gallium arsenide in #216, Cu interstitial at the perfect screw dislocation, Burgers vector 1/2⟨110⟩, line along ⟨110⟩, core structure: glide set, reconstructed with a double period, one defect per 16.0 Å of line | DFT (r2SCAN) (remark: this method missed its lab check in Si; the core shifts or is rebuilt, so it depends on the defects' spacing) | binding energy to the dislocation (positive if they attract, Fermi level 0.14 eV above the valence band) 0.96 eV | binding energy to the dislocation (positive if they attract, Fermi level 0.79 eV above the valence band) 1.50 eV
indium phosphide in #216, substitutional Ge on the In site at the P-core undissociated 60° dislocation, Burgers vector 1/2⟨110⟩, line along ⟨110⟩, glide plane (111), core structure: glide set, with a 5/7 ring and a single period, one defect per 16.7 Å of line | DFT (r2SCAN) (remark: this method missed its lab check in Si; includes the potential of a charged line, which depends on the cell) | binding energy to the dislocation (positive if they attract, charge +1) 0.71 eV
silicon carbide in #186, C substituting for Si at the C-core 90° basal Shockley partial dislocation, 4H polytype, Burgers vector 1/3⟨1-100⟩, line along ⟨11-20⟩, glide plane (0001), core structure: glide set, with the double-period reconstruction, one defect per 12.3 Å of line | dielectric-dependent r2SCAN hybrid on r2SCAN geometries (remark: the same calculation in r2SCAN missed its lab check in Si) | binding energy to the dislocation (positive if they attract, charge 0) 1.04 eV
boron arsenide in #216, O interstitial at the As-core 30° Shockley partial dislocation, Burgers vector 1/6⟨112⟩, line along ⟨110⟩, glide plane (111), core structure: glide set, with its core atoms paired along the line, one defect per 13.5 Å of line | HSE06 on r2SCAN geometries (remark: the same calculation in r2SCAN missed its lab check in Si) | binding energy to the dislocation (positive if they attract, charge 0) 1.78 eV